Calculated properties

- Y₅ScN₆ (space group C2/m, No. 12): r2SCAN+rVV10+SOC theoretical widest band gap in the vicinity of the Fermi level 0.483 eV, theoretical HOMO-LUMO energy gap ΔEHL 0.483 eV
- SrLaGa₂ (space group P-1, No. 2), neutral strontium self-interstitial, periodic cell with 32 atoms: r2SCAN+SOC density of states N(E) averaged over approximately EF ± 0.4 eV 0.618 states/eV per atom
- ordered Sn₀.₃₇₅Ge₀.₆₂₅ (space group Cm, No. 8), neutral tin vacancy (site 3 of 3), periodic cell with 32 atoms: WC density of states N(E) averaged over approximately EF ± 0.4 eV 0.178 states/eV per atom
- KNO₂ (potassium nitrite) (space group P2₁/c, No. 14), (010) surface, 9.5-Å-thick slab: HSEsol theoretical band gap 4.23 eV
- Ra2MgF6 (space group I4/mmm): SOGGA (remark: doubtful: it includes the strain energy of another functional's geometry) enthalpy of formation -3.66 eV/atom
- HPb₂PF₁₀ (space group P-1, No. 2): GW (G0W0@r2SCAN) theoretical widest band gap in the vicinity of the Fermi level 8.478 eV, theoretical HOMO-LUMO energy gap ΔEHL 8.478 eV
- Na₂Li₂PbSb₂(0001) (space group R-3m, No. 166), 8.4-Å-thick slab: optB88-vdW (remark: doubtful: it includes the strain energy of another functional's geometry) surface energy γ 0.29 J/m²
- ordered In₀.₅Ga₀.₅S₀.₅Se₀.₅ (space group C2/m, No. 12), aluminum replacing gallium, 1 of 6 replaced: r2SCAN+D3(BJ) theoretical widest band gap in the vicinity of the Fermi level 1.454 eV, theoretical HOMO-LUMO energy gap ΔEHL 1.454 eV
- CuI2O6 (space group P21), S substituting for O (site 3 of 6), 1 in 24: PBEsol+D3(BJ) (remark: doubtful: the run may have ended in a false, metastable or unconverged electronic or spin state) net spin magnetization integrated over the cell 2 μ_B, largest local spin magnetic moment μ_spin 0.574 μ_B
- Hf2PSeS (space group P1): OFR2 (remark: doubtful: it includes the strain energy of another functional's geometry) mixing enthalpy with respect to R-3m Hf₂PSe₂ and R-3m Hf₂PS₂ 0.503 meV/atom
- Sn₂Ge₅Se₂Te₅ (space group Cm, No. 8), neutral germanium vacancy (site 1 of 5), 42-atom cell, chemical potentials of the pure elements: rev-vdW-DF2 (remark: doubtful: it includes the strain energy of another functional's geometry) ΔEf 0.99 eV
- RbNa₂Bi (space group Pmmn, No. 59): LDA theoretical HOMO-LUMO energy gap ΔEHL 0.000 eV
- W₃CrCN₃ (space group P3m1, No. 156), neutral interstitial hydrogen, 32-atom cell, chemical potentials of the pure elements: r2SCAN ΔEf 1.07 eV
- MgZrIrAl (space group F-43m, No. 216): PBEsol theoretical widest band gap in the vicinity of the Fermi level 0.988 eV, theoretical HOMO-LUMO energy gap ΔEHL 0.988 eV
- KV₃Sb₅ (potassium vanadium antimonide) (space group P6/mmm, No. 191), indium replacing antimony (3-fold site), 1 of 15 replaced: PBEsol density of states N(E) averaged over approximately EF ± 0.4 eV 0.596 states/eV per atom
- ZrSn₃S₅Se₃ (space group P3m1, No. 156), nitrogen replacing sulfur (site 3 of 5), 1 of 15 replaced: HSE06+D3(BJ) substitution energy 2.47 eV